DFT results

Crystal & Space group & System & experiment & Method & Result \\
\hline
PbSc2O4 & Cmcm & - & - & r2SCAN & density 6.60 g/cm³; energy above competing phases 119 meV/atom; cohesive energy 6.17 eV/atom \\
ordered Ta3Sn0.5Ge0.5 & Pm-3 & treated as non-magnetic & - & r2SCAN & density 14.88 g/cm³; cohesive energy 6.98 eV/atom; states at Fermi level 1.23 per eV per atom \\
Sr2HgWO6 & P21/c & - & - & r2SCAN & density 7.67 g/cm³; energy above competing phases 71 meV/atom; cohesive energy 5.31 eV/atom \\
Ca3S2Br2 & R-3m & - & - & vdW-DF-cx & density 3.09 g/cm³ \\
La2PoI2 & P-3m1 & - & - & r²SCAN+rVV10 & density 6.18 g/cm³; energy above competing phases 25 meV/atom; cohesive energy 4.32 eV/atom; states at Fermi level 0.57 per eV per atom \\
Bi4GeTe7 & P-3m1 & - & density 7.638 g/cm³ (trigonal, calculated from lattice parameters) & vdW-DF-cx & density 7.66 g/cm³; energy above competing phases 1 meV/atom \\
RuBr2F2 & Cmmm & - & - & r²SCAN+rVV10 & density 5.10 g/cm³; energy above competing phases -58 meV/atom; cohesive energy 3.49 eV/atom \\
LiCoSe2 & I-42d & - & - & r²SCAN+rVV10 & density 4.30 g/cm³; cohesive energy 3.57 eV/atom; states at Fermi level 0.727 per eV per atom \\
MnCoRh2 & Fm-3m & - & - & r2SCAN & density 9.91 g/cm³; energy above competing phases 60 meV/atom; cohesive energy 4.87 eV/atom; states at Fermi level 0.88 per eV per atom \\
marcasite-type iron diselenide & Pnnm & - & density 7.134 g/cm³ (ferroselite, 298 K, X-ray cell volume) & r2SCAN & density 7.19 g/cm³; cohesive energy 3.54 eV/atom \\
La2YbO4 & R-3m & - & - & PBE & density 7.50 g/cm³; energy above competing phases 101 meV/atom; cohesive energy 6.39 eV/atom \\
Cs2Ag3InTe4 & P42/mcm & - & - & r²SCAN+rVV10 & density 6.15 g/cm³; cohesive energy 3.02 eV/atom \\
LiMn6Sn6 & P6/mmm & - & - & r2SCAN & density 6.91 g/cm³; energy above competing phases 18 meV/atom; cohesive energy 3.20 eV/atom; states at Fermi level 0.59 per eV per atom \\
MnFeB2 & P21/m & - & - & r2SCAN & density 6.67 g/cm³; energy above competing phases 23 meV/atom; cohesive energy 5.43 eV/atom; states at Fermi level 0.41 per eV per atom \\
KMoF4 & P4/mbm & - & - & PBE & density 3.33 g/cm³; energy above competing phases 123 meV/atom; cohesive energy 4.39 eV/atom \\
Mn3P & I-4 & - & density 6.7 g/cm³ & r2SCAN & density 6.23 g/cm³; energy above competing phases 32 meV/atom; cohesive energy 3.65 eV/atom; states at Fermi level 0.58 per eV per atom \\
BaFePdAs2 & I4/mmm & - & - & r2SCAN & density 6.76 g/cm³; cohesive energy 4.05 eV/atom; states at Fermi level 0.307 per eV per atom \\
Mg3ReN4 & I-42m & - & - & r2SCAN & density 5.03 g/cm³ \\
RbYbH3 & Pm-3m & - & - & PBE & density 4.72 g/cm³; energy above competing phases 80 meV/atom; cohesive energy 2.19 eV/atom; states at Fermi level 0.36 per eV per atom \\
Li2CaZrO4 & I-4m2 & - & - & r2SCAN & density 3.67 g/cm³; energy above competing phases 47 meV/atom \\
RhNbO4 & Cmmm & - & - & r2SCAN & density 6.45 g/cm³; cohesive energy 5.90 eV/atom; states at Fermi level 0.133 per eV per atom \\
dibismuth tritelluride & Pnma & - & Bi2Te3 (R-3m): density 7.73 g/cm³ (298 K), cohesive energy 2.34 eV per atom (heats of formation) & PBE & density 7.02 g/cm³; energy above competing phases 48 meV/atom; cohesive energy 2.65 eV/atom \\
Cs2KAg2Cl5 & Immm & - & - & r2SCAN & density 3.57 g/cm³; energy above competing phases 25 meV/atom; cohesive energy 3.04 eV/atom \\
LuNi4SnB & F-43m & - & - & r2SCAN & density 8.69 g/cm³; energy above competing phases 459 meV/atom; cohesive energy 4.62 eV/atom; states at Fermi level 0.50 per eV per atom \\
manganese(I) fluoride & Pnma & - & - & PBE & density 3.88 g/cm³; energy above competing phases 444 meV/atom; cohesive energy 3.84 eV/atom \\
LaZnNS & P63mc & - & - & r²SCAN+rVV10 & density 5.41 g/cm³; energy above competing phases -18 meV/atom; cohesive energy 4.87 eV/atom \\
AlOF & I41md & - & - & r²SCAN+D4 & density 3.39 g/cm³; energy above competing phases 163 meV/atom \\
Sc4IrPt6Ga6 & Im-3m & - & - & r2SCAN & density 11.73 g/cm³; energy above competing phases -10 meV/atom; cohesive energy 5.44 eV/atom; states at Fermi level 0.47 per eV per atom \\
Ni6BP2 & P-62m & - & - & r2SCAN & density 7.86 g/cm³; energy above competing phases -27 meV/atom; cohesive energy 5.01 eV/atom; states at Fermi level 0.22 per eV per atom \\
Rb2Mg(CO3)2 & R-3m & - & - & r2SCAN & density 3.63 g/cm³; energy above competing phases 11 meV/atom; cohesive energy 5.25 eV/atom \\
Li3Mg2Cu2Al & I-4m2 & - & - & r2SCAN & density 2.90 g/cm³; cohesive energy 2.47 eV/atom; states at Fermi level 0.27 per eV per atom \\
stannic fluoride & F222 & - & SnF4 (I4/mmm): cohesive energy 3.69 eV per atom (heats of formation); SnF4 (tetragonal, I4/mmm): density 4.78 g/cm³ & PBE & density 2.82 g/cm³; energy above competing phases 28 meV/atom; cohesive energy 3.89 eV/atom \\